According to HISS, a two-Al-backed O dangling-bond trap near the amorphous Al2O3/single-layer MoS2 interface (1.2 angstroms inside the Al2O3 (amorphous) from interface 1) (remark: one site in one model; shallow levels aren't counted; the defect moves or rebonds away from this site; includes a wider rearrangement of the stack; its depth differs with its charge) has a stable charge state with the Fermi level at the VBM of monolayer MoS2 of 1 e and an equilibrium charge state (E_F at the 1L-MoS2 CBM) of -1 e.